Simulation summary

When Pb8Fe3F24 in P-1 is calculated with r2SCAN+U, the DOS effective mass md* of the conduction band is 24 mₑ, the effective density of states in the conduction band at 300 K is 3e+21 cm^-3, the ΔE to next CB (same spin) is 0.00 eV, the exchange splitting between the conduction band minima of the two spin channels is 1.83 eV, the mh* (DOS) is 17 mₑ and the valence-band effective DOS at 300 K is 1.8e+21 cm^-3.

We ran DFT-r2SCAN on Zr3SnO8 in P-43m and found that its Zr-site Vzz is -8.95 ×10²¹ V/m², its quadrupole asymmetry parameter for zirconium is 0.00, its Zr quadrupolar coupling constant CQ (absolute value) is 38.1 MHz, its highest zero-field quadrupole resonance frequency of the Zr nuclei is 11.4 MHz and its Sn-site Vzz is 0.00 ×10²¹ V/m².

When MgCoZn11 in C2/m is calculated with DFT-r2SCAN (remark: metallic, and in good metals electrons carry most of the heat), the Pugh's ratio B/G is 3.10, the longitudinal elastic wave velocity (vl) is 4.29 km/s, the transverse acoustic velocity is 2.04 km/s, the mean acoustic wave velocity is 2.29 km/s, the ΘD is 280 K and the κL,min is 0.78 W/m·K.

When Li4YSbO6 in C2 is calculated with DFT-r2SCAN, the formation energy per atom is -2.37 eV/atom.

We ran DFT-r2SCAN on Ag2Mg2AsO6 in C2/m and found that its cell volume per atom is 12.1 Å³/atom.

When TiV2Pt9 in P4/mmm is calculated with DFT-r2SCAN, the modulus of elasticity in shear is 115 GPa, the E-modulus is 301 GPa, the Poisson's ratio is 0.30, the volumetric mass density is 17.7 g/cm³, the bulk modulus of elasticity is 252 GPa and the universal elastic anisotropy (AU) is 0.31.

When CaAuGaAl in Amm2 is calculated with DFT-r2SCAN, the average Ca Bader charge is 1.37 e, the average Au Bader charge is -2.22 e, the average Ga Bader charge is -0.25 e and the average Al Bader charge is 1.10 e.

We ran r2SCAN+rVV10 on AmIBr in Pnma and found that its me* is 0.49 mₑ.

When C10H4Cl2N2S in P-1 is calculated with r2SCAN+rVV10, the bulk elastic modulus is 12 GPa.

When cubic Laves phase EuAl2 is calculated with DFT-r2SCAN, the PDOS(EF) of europium 5d orbitals per eV per atom of Eu is 0.60, the PDOS(EF) of europium 4f orbitals per eV per atom of Eu is 0.83 and the PDOS(EF) of aluminum 3p orbitals per eV per atom of Al is 0.32.

We ran r2SCAN+rVV10 on ZnSbN in Cm and found that its cell volume per atom is 23.3 Å³/atom.

We ran DFT-r2SCAN on Zn2In in P63/mmc and found that its cell volume per atom is 18.4 Å³/atom.